| Compound | Symmetry | System | Method | Remark | Result |
|---|---|---|---|---|---|
| B2 RuZr | Pm-3m, No. 221 | - | r2SCAN | without LO-TO splitting | highest Γ-point phonon frequency 187 cm⁻¹ |
| CHfTaW | P-6m2, No. 187 | - | PW91 | - | ΔE_f -0.20 eV atom⁻¹ |
| Ca2GePd3 | R-3m, No. 166 | - | r2SCAN | - | V/N 18.7 Å^3/atom |
| Mn4ScTa | P-6m2, No. 187 | - | PET-OMat-S (machine-learned potential) | - | Voigt–Reuss–Hill shear modulus 45.29 GPa; E_Hill 124.7 GPa; elastic stiffness coefficient c11 234.2 GPa; elastic stiffness coefficient c12 155.5 GPa; elastic stiffness coefficient c13 125.0 GPa; elastic stiffness coefficient c33 236.7 GPa |
| Mo2S2SeTe | P3m1 | +1% biaxial strain in the (0001) plane | PBE0 | - | calculated minimum direct band gap 2.152 eV |
| Ni3Pd | Cmmm, No. 65 | - | EAM (force field) | - | lowest q = 0 optical phonon frequency ν_opt (minus sign if imaginary) -69.03 cm⁻¹ |
| LiNaNb2O6 | R3, No. 146 | uniaxial strain ∥ [0001]: +3%, transverse dimensions constant | SevenNet-0 (machine-learned potential) | - | E_strain 5.379 meV per atom; longitudinal stress in uniaxial tension (+) or compression (−) 4.659 GPa |
| BAl3N4 | P3m1 | - | GW (G0W0@PBEsol) | - | calculated minimum direct band gap 5.692 eV |
| NaSr3BiO6 | R-3c | -1.2% uniaxial strain along [1-100] | MACE-MPA-0 (machine-learned potential) | - | V/N 15.8 Å^3/atom |
| GaInSb2 | P3m1, No. 156 | - | PET-MAD-S 1.6 (machine-learned potential) | - | compression modulus 44 GPa |
| Pt | Im-3m | - | PBEsol | - | avg. Fermi velocity v_F 6.756 10⁵ m/s |
| Cd2ZnS3 | P3m1 | - | MACE-MPA-0 (machine-learned potential) | - | compression modulus 54 GPa |